When gaseous SiMe(OMe)3⁺ (doublet, cation of: trimethoxy(methyl)silane) is calculated with ωB97X-D3(BJ), the Hirshfeld charge on the Si atom is 0.59 e, the Hirshfeld charge on the methyl ligand is 0.06 e, the least positive Hirshfeld charge on one methoxo ligand is -0.03 e, the most positive Hirshfeld charge on one methoxo ligand is 0.19 e, the Hirshfeld spin population on the Si atom is 0.01 and the Hirshfeld spin population on the methyl ligand is 0.00.

We ran HSE06-D3(BJ)//r²SCAN+rVV10 on the reaction NH2* + ethanedithiol → C2H5S2* + NH3 (ethanedithiol = 1,2-ethanedithiol) on amorphous Si3N4 with 4.3 NH2 and 4.3 NH per nm² (1.16 nm² cell) (remark: not checked against measurements; its edge-sharing tetrahedra may be unusually reactive; one patch of a glass that a learned potential made; the slab has a lower form) and found that its reaction energy (from the separated reactants to the separated products) is -0.37 eV.

We ran r²SCAN+rVV10 on rev-vdW-DF2 geometries on an ordered monolayer of the amine C18H39N (R-NH2 → RNH2*, R = octadecyl) on bare Cu(111) (5.21 molecules per nm², 2 per cell) (remark: not checked against measurements) and found that its reaction energy per molecule (from the uncoated surface and the gas, negative if favourable) is -2.10 eV and its work function of the uncoated surface is 4.95 eV.

We ran transition-state theory on r²SCAN+rVV10 on the etch step (*Ge)(*GeF)(*Si)SiF + HF(g) → (*Ge)(*GeF)SiF2 + *SiH (HF breaking the Si-Si back bond) on Si0.5Ge0.5(100)-(2×1), with one F on each dimer atom (at the Si that starts bonded to F at 1.59, Si at 2.35, Ge at 2.39 and Ge at 2.47 Å, whose 2.35 Å bond breaks, 1.22 nm² cell) (remark: this method missed its lab check on barriers; one random arrangement of the alloy) and found that its log10 of the rate of crossing the barrier in s⁻¹ (from the gas at 1 Torr, per free site, 25 °C) is -14.3, its log10 of the rate of crossing the barrier in s⁻¹ (from the gas at 1 Torr, per free site, 250 °C) is -7.0, its log10 of the rate of crossing the barrier in s⁻¹ (from the gas at 1 Torr, per free site, 600 °C) is -3.0, its log10 of the rate constant of crossing the barrier in s⁻¹ (from the adsorbed state, 25 °C) is -13.8, its log10 of the rate constant of crossing the barrier in s⁻¹ (from the adsorbed state, 250 °C) is -2.5 and its log10 of the rate constant of crossing the barrier in s⁻¹ (from the adsorbed state, 600 °C) is 3.5.

We ran scalar-relativistic r²SCAN on the As + Xe system (two neutral atoms in free space) (lowest-energy electronic solution found, interaction potential in units of the bare nucleus–nucleus Coulomb energy) (remark: not checked against measurements) and found that its screening function (2.2 Å apart) is 0.000247, its screening function (2.4 Å apart) is 0.000171, its screening function (2.6 Å apart) is 0.000147, its screening function (2.8 Å apart) is 8.77e-05, its screening function (3 Å apart) is 5.13e-05 and its screening function (3.25 Å apart) is 2.49e-05.

We ran r2SCAN on BaSn3 (space group P6_3/mmc) (r2SCAN lattice parameters and atomic positions) and found that its ballistic conductance per area (across the (0001) plane) is 0.652 ×10¹⁵ S/m², its ballistic conductance per area (across the (10-10) plane) is 0.186 ×10¹⁵ S/m², its ballistic conductance per area (across the (11-20) plane) is 0.190 ×10¹⁵ S/m² and its ballistic conductance per area (across the (10-11) plane) is 0.516 ×10¹⁵ S/m².

We ran rev-vdW-DF2 on r²SCAN+rVV10 geometries on the reaction P=O + NH3 → P(NH2)-OH of one molecule with one P=O bond in BPSG dielectric containing three boron and two phosphorus atoms per 14 silicon atoms (represented by Si28B6P4O75) (for one 1.45 Å bond taken as typical, with the attacked P fourfold coordinated by O at 1.45, 1.57, 1.57 and 1.60 Å and the doubly bonded O 1-fold coordinated by P) (remark: not checked against measurements; the glass is a bond-switching model; other bonds change too) and found that its energy of the molecule beside the bond before it reacts (relative to the free gas and the empty glass) is 0.31 eV.

We ran PBEsol + defect scattering theory on substitutional copper on the molybdenum site (Cu_Mo) in MoSi2 (molybdenum disilicide) (space group I4/mmm) (remark: not checked against measurements; only the initial slope, as a whole at.% may add far less) and found that its residual resistivity in the dilute limit (averaged over directions) is 111 μΩ cm per at.%.

We ran r²SCAN + Boltzmann transport with a constant mean free path on LuNi2 Laves phase (space group Fd-3m) (r2SCAN lattice parameters and atomic positions) (remark: not checked against measurements) and found that its transverse orbital magnetoresistance Δρ/ρ (averaged over three axes, with field times mean free path at 100 T nm) is 1.8 %, its transverse orbital magnetoresistance Δρ/ρ (averaged over three axes, with field times mean free path at 1000 T nm) is 60 %, its longitudinal orbital magnetoresistance Δρ/ρ (averaged over three axes, with field times mean free path at 100 T nm) is 1.0 % and its longitudinal orbital magnetoresistance Δρ/ρ (averaged over three axes, with field times mean free path at 1000 T nm) is 22 %.

We ran r²SCAN+rVV10//rev-vdW-DF2 on the reaction Mo(C6H6)2* → Mo(C6H6)* + C6H6* on Mo(110) precovered with 1.1 C6H6 per nm² (1.75 nm² cell) (remark: the same calculation in rev-vdW-DF2 missed its lab check on clean surfaces' barriers; the barrier may be too high, as the path starts above the reactants' lowest state; a lower path, on which other bonds change too, may exist; the path may rise further; only an estimate, as no saddle converged) and found that its activation barrier from the adsorbed reactant is 1.52 eV.

We ran BEEF-vdW on rescaled rev-vdW-DF2 geometries on outward diffusion of O at the Al/Co-terminated CoAl(110) surface (the most weakly bound atom of an adsorbed layer of 10.3 O atoms/nm² (7 per cell), with the others left on the surface, from its most stable site up to 2.15 Å deep to that on the surface) (remark: not checked against measurements; metastable, as a structure with another adatom moved lies lower; magnetic, but relaxed without spin) and found that its overall barrier (without zero-point energy) is 0.00 eV.

When the nearest metal to an H on metal at an O vacancy holding two H (charge +2) in amorphous InGaZnO4 with a low mass density of 4.75 g cm⁻³ is calculated with r²SCAN ΔSCF (remark: not checked against measurements; a learned potential made the glass; without the cell's charged background, about 0.2 eV higher per unit of positive charge), the core-level Ga 2p binding-energy shift (relative to its element's mean in the defect-free film, mean over 6 sites where that is Ga) is 0.56 eV, the core-level Ga 2p binding-energy shift (relative to its element's mean in the defect-free film, lowest of 6 sites where that is Ga) is 0.09 eV and the core-level Ga 2p binding-energy shift (relative to its element's mean in the defect-free film, highest of 6 sites where that is Ga) is 1.21 eV.

When AlN (wurtzite), Zn content 16.7% and Si content 16.7% of cation sites (relaxed lattice parameters and positions (zero stress), one Al32Zn8Si8N48 SQS, no configurational averaging) is calculated with r²SCAN+rVV10, the mean Born effective charge of N (perpendicular to c) is -2.54 e and the mean Born effective charge of N (along c) is -2.68 e.

When copper diffusing by the vacancy mechanism in NiSi (nickel monosilicide) (space group Pnma) (substitutional on the Si site, paired with a Si vacancy, b < a < c setting, chemical potentials limited by the elemental phases or spontaneous vacancy formation, competing compounds neglected) is calculated with RPBE on r²SCAN geometries (remark: the same calculation in r2SCAN missed its lab check; diffusion in real samples may be far faster), the activation energy of diffusion with equilibrium vacancies (Ni-rich) is 1.79 eV and the activation energy of diffusion with equilibrium vacancies (Si-rich) is 2.71 eV.

We ran r²SCAN on HSE06 geometries on a nitrogen–gallium divacancy (v_N–v_Ga) in hexagonal gallium nitride (charge +3, spin 3/2, about Cs symmetry, nucleus: Ga with 4 N at 1.93 to 1.95 Å, 1.94 Å from the atom with the most spin, mean of 2 alike) (remark: a state with opposed spins is lower; the ground state is unsure; the isotropic part lacks core polarization; in a test radical the isotropic part was over 25% off the all-electron value) and found that its isotropic ⁶⁹Ga hyperfine coupling a is -34.8 MHz and its axial ⁶⁹Ga hyperfine coupling b (A∥ = a + 2b) is -0.29 MHz.

We ran r²SCAN with semicore states on a Ga atom (bonded to 4 O at 1.84 to 1.90 Å) (the lower in coupling of 2 such) in amorphous In-Ga mixed oxide with a molar In-to-Ga ratio of 1:1 (pristine, quenched model 1) (remark: such values missed their lab check; a learned potential made the glass; the sign means little, as η is near 1) and found that its quadrupole coupling C_Q of ⁷¹Ga is -10.7 MHz.

We ran CCSD(T)//ωB97X-D3(BJ) on the reaction PH(NH2)(g) + e⁻ → PH⁻(g) + NH2(g) (remark: not checked against measurements; a structure keeps a stray imaginary mode) and found that its thermochemical threshold energy at 0 K is 2.26 eV.

We ran HSE06 on substitutional titanium on the gallium site (Ti_Ga) in CuAu-type In0.5Ga0.5As (ordered phase of the alloy, minimum-energy defect configuration at each q) (remark: not checked against measurements) and found that its transition level above the valence band top at a hydrostatic volume change of -1.5% (+1/0) is 0.204 eV, its transition level above the valence band top at a hydrostatic volume change of +1.5% (+1/0) is 0.195 eV, its transition level above the valence band top at -2% biaxial strain in the (001) plane (+1/0) is 0.169 eV, its transition level above the valence band top at +2% biaxial strain in the (001) plane (+1/0) is 0.192 eV, its transition level above the valence band top at -1% strain under uniaxial stress along [100] of the tetragonal cell (+1/0) is 0.154 eV and its transition level above the valence band top at +1% strain under uniaxial stress along [100] of the tetragonal cell (+1/0) is 0.171 eV.

When Pca2₁ HfO2 with Gd on 6.25% and Nb on 6.25% of the cation sites (relaxed lattice parameters and positions (zero stress), one Hf28Gd2Nb2O64 SQS, no configurational averaging) is calculated with HSE06 (remark: not checked against measurements), the Hill bulk modulus is 207 GPa and the Hill shear modulus is 111 GPa.

We ran B2GP-PLYP-D3(BJ)//ωB97X-D3(BJ) on the gas-phase ion-pair formation e⁻ + Nb(NtBu)Cl2 → Nb(NtBu)Cl⁺ + Cl⁻ + e⁻ (remark: not checked against measurements) and found that its thermochemical threshold energy at 0 K is 8.21 eV.

We ran r²SCAN+rVV10 on the etch step (*O)Si(OH)3 + H2O(g) + H2O(g) → *OH + H2O(g) + Si(OH)4(g) (H2O breaking the last Si-O back bond, with a second H2O as the proton's relay; once the site has reacted with 2 H2O) on amorphous SiO2 with a surface OH density of 4.1 nm⁻² (scission of the 1.63 Å bond at the Si with starting Si-O bonds of 1.61, 1.61, 1.63 and 1.65 Å, in-plane cell area 1.45 nm²) (remark: not checked against measurements; one patch of a glass that a learned potential made; one site of one small amorphous model; the surface is metastable, as it has a lower form) and found that its co-adsorption energy of both molecules before reaction (negative if bound) is -1.49 eV, its reaction energy (from the separated reactants to the separated products) is 0.67 eV, its reaction energy (from the separated reactants to the adsorbed products, before desorption) is -0.96 eV and its desorption energy of both gaseous products is 1.63 eV.

We ran rev-vdW-DF2 on an ordered monolayer of the phosphonic acid C10H6F17O3P (R-PO(OH)2 → RPO3H* + ½ H2, R = 1H,1H,2H,2H-perfluorodecyl) on bare Ag(111) (2.78 molecules per nm², 1 per cell) (remark: not checked against measurements) and found that its reaction energy per molecule (from the uncoated surface and the gas, negative if favourable) is -1.69 eV, its reaction energy per area (from the uncoated surface and the gas, negative if favourable) is -4.7 eV/nm² and its work function of the uncoated surface is 4.77 eV.

When the gas-phase dissociation AsHPh → AsPh + H is calculated with PBE0-D3(BJ)//ωB97X-D3(BJ) (remark: not checked against measurements), the bond dissociation energy at 0 K is 2.83 eV.

We ran B3LYP-D4/C-PCM on the sixth intermediate in the aqueous cleavage of the Si-N bond of Si(NHSiH3)F2-NHSiH3 (a cluster model of silicon nitride) by water (helped by H3PO4) (3 further explicit waters, etchant at 1 mol/L, associative path; at this point: adduct) and found that its Si-N distance (bond to the leaving group) is 1.939 Å, its Si-O distance (new bond) is 1.623 Å and its angle between the new bond and the bond to the leaving group is 90 degrees.

We ran ωB97M-V//ωB97X-D3(BJ) on the gas-phase dipolar dissociation SnCl3(OAc) + e⁻ → SnCl3⁻ + OAc⁺ (rearranged) + e⁻ (remark: not checked against measurements) and found that its thermochemical threshold energy at 0 K is 7.20 eV.

When the third intermediate in the aqueous cleavage of the Ge-O bond of Ge(OH)F2-OGe(OH)3 (a cluster model of GeO2) by HCl (3 further explicit waters, etchant at 1 mol/L, its parts already together, associative path; at this point: adduct) is calculated with B3LYP-D4/C-PCM, the Ge-O distance (bond to the leaving group) is 2.042 Å, the Ge-Cl distance (new bond) is 2.261 Å and the angle between the new bond and the bond to the leaving group is 91 degrees.

We ran DD-PBE0 on r²SCAN geometries on bismuth interstitial in hydrogenated SiCN glass, 39 at.% hydrogen (charge q = 0, average of all cells) (remark: not checked against measurements; the glass is a bond-switching model; an electronic state is unsure) and found that its barrier to migrate 10 Å from its lowest site is 2.19 eV.

When HCl adsorbed on bare WC(0001), ending in W (coverage 1.14 per nm², intact) is calculated with r²SCAN+rVV10 (remark: at best metastable, as a reacted form is lower in r2SCAN+rVV10), the shortest bond from adsorbate Cl to surface W is 2.69 Å and the largest change in Cl-H bond length on adsorption is 0.016 Å.

When the aqueous cleavage of the Ga-O bond of Ga(OH)F(H2O)-OGa(OH)2(H2O) (a cluster model of Ga2O3) by H3PO4 (3 further explicit waters, etchant at 1 mol/L, an alternative to the lowest path found, a path on which the metal first binds the new group) is calculated with ωB97M-V/C-PCM//B3LYP-D4 (remark: this method missed its lab check; the metal has fewer neighbors than in many solids, so may react far more easily than its film; the metal may hold too few waters; ωB97M-V's barriers on metals are below measured ones; forms with a further bridge, which can be much lower, were left out), the Gibbs energy barrier at 25 °C (largest rise from the reactants or any minimum reached first) is 55.9 kJ/mol.

When the gas-phase dissociative electron attachment e⁻ + toluene → CH2Ph⁻ + H is calculated with r²SCAN-D4//ωB97X-D3(BJ) (remark: not checked against measurements), the thermochemical threshold energy at 0 K is 2.79 eV.

When the H⁻ + IrCl2⁺ ion-pair channel of gas-phase IrHCl2 under electron impact is calculated with B2GP-PLYP-D3(BJ)//ωB97X-D3(BJ) (remark: not checked against measurements), the thermochemical threshold energy at 0 K is 12.06 eV.

When a vdW heterojunction of 1L CdBr2 on 1L InSe with antiparallel AbbA-AcB stacking order (stacking order: bottom → top, anions: uppercase, in-plane lattices: strained to match) is calculated with rev-vdW-DF2 (remark: not checked against measurements; sensitive to the choice of valence shells), the energy relative to AbbA BaC stacking is 69.92 meV per unit cell and the interlayer spacing between the facing atomic planes is 3.811 Å.